Relaxed structures from a DFT study of the etch step (*O)2SiF2 + HF(g) + HF(g) → (*O)SiF3 + *OH + HF(g) (HF breaking the Si-O back bond, with a second HF as the proton's relay) on amorphous SiO2 with 4.1 F per nm²

They can include metastable forms, forms that only their symmetry keeps from distorting, and reference structures, such as a clean host or a free molecule. Many lattices were held, and may come from another functional. Learned potentials proposed many of the starting structures, and made any amorphous part.

A slab (8 F, 8 H, 54 O and 29 Si atoms), relaxed in r2SCAN+rVV10 with the first 34 atoms held:
99
Lattice="12.0481 0 0 -0.1842 12.0409 0 0 0 25" pbc="T T F"
H 6.495 8.504 6
H 1.397 2.37 6.221
H 5.891 4.253 6.189
H 11.44 11.547 6.235
O 0.269 11.591 6.618
O 0.771 2.226 6.933
O 8.161 3.645 7.092
H 10.633 4.226 7.212
Si 6.606 3.958 7.436
Si 6.571 8.685 7.449
Si 0.771 0.764 7.654
O 7.192 10.182 7.744
H 2.94 4.14 7.884
Si 9.444 3.98 8.027
O 5.941 2.668 8.148
O 7.549 7.546 8.092
O 5.076 8.57 8.086
O 2.237 0.405 8.21
O 6.488 5.182 8.481
O 9.145 0.083 8.704
O 11.695 0.874 8.784
O 9.067 5.368 8.81
O 3.884 10.753 8.875
O 9.703 2.679 8.951
Si 7.654 6.183 8.968
Si 7.948 10.878 9.001
Si 3.326 0.06 9.347
Si 10.2 1.178 9.301
Si 4.285 9.267 9.312
O 8.806 9.659 9.647
O 2.968 8.441 9.835
O 6.863 11.426 10.101
O 5.329 9.28 10.562
O 2.308 11.819 10.685
Si 3.023 4.293 9.327
O 3.035 5.89 9.459
O 4.481 1.156 9.626
Si 5.367 2.507 9.667
O 4.374 3.731 10.005
O 1.791 3.614 10.145
O 7.305 6.459 10.519
Si 2.862 7.019 10.568
O 6.594 2.667 10.727
O 10.347 1.107 10.904
Si 9.191 9.479 11.219
O 1.409 6.762 11.263
O 11.707 3.326 11.549
O 10.68 9.995 11.491
Si 1.27 3.304 11.643
O 4.127 7.035 11.594
O 9.006 7.964 11.738
Si 7.102 11.491 11.712
O 9.041 3.189 11.768
Si 10.447 2.377 11.915
Si 4.971 8.404 11.926
Si 7.597 2.457 11.974
Si 7.663 7.083 11.957
Si 2 0.284 12.135
O 7.925 0.879 12.062
O 8.176 10.368 12.097
O 1.899 1.923 12.216
O 0.308 11.81 12.321
F 4.642 1.722 12.468
O 6.406 7.954 12.524
O 1.735 4.562 12.65
Si 1.17 6.124 12.732
O 5.867 11.289 12.739
Si 11.418 10.603 12.792
O 3.986 9.255 12.88
H 4.428 2.491 12.982
O 7.992 5.926 13.028
O 11.705 6.087 13.325
O 0.247 9.356 13.34
O 2.696 11.589 13.277
O 10.747 1.836 13.396
H 3.16 4.15 13.418
O 7.105 2.84 13.476
F 3.998 3.829 13.735
O 1.926 7.173 13.72
O 10.369 11.253 13.863
Si 3.35 10.275 13.972
Si 10.275 0.71 14.447
Si 1.14 8.473 14.364
Si 5.899 11.378 14.377
Si 8.535 5.661 14.51
F 9.188 4.225 14.577
O 8.751 1.062 14.826
Si 7.381 1.925 14.803
O 6.197 0.841 14.919
Si 11.303 6.47 14.876
O 9.71 6.688 14.935
O 2.282 9.47 14.902
F 7.115 10.522 14.895
O 4.536 10.754 14.944
O 0.063 7.788 15.376
F 7.362 5.758 15.535
F 11.149 0.85 15.747
F 11.722 5.262 15.793
F 7.314 2.864 16.054
